When Rh4SbAs3Se4 (R3) is calculated with SevenNet-l3i5+D3(BJ) (machine-learned potential), the bulk modulus is 139 GPa.
We ran PET-MAD-S 1.6 (machine-learned potential) on Al2 Ga1 N6 Sc3 (P3m1) and found that its bulk modulus is 163 GPa.